Calculated properties

According to MACE-MPA-0 (machine-learned potential), triclinic Ba1 Cr1 F8 Sr2 [P-1] has a frequency of the lowest Γ-point optical mode (negative values denote imaginary frequencies) of 68.17 cm^-1.